PBEsol+U predicts that Ag2UF6 (P-62m) has an effective mass of electrons of 0.50 m₀.
HSE06 predicts that Cl6 Cs1 Mn1 Y1 (P-31m) has a largest atomic spin magnetic moment of 4.584 μB and a ΔE relative to the P312 configuration of 81.11 meV/atom.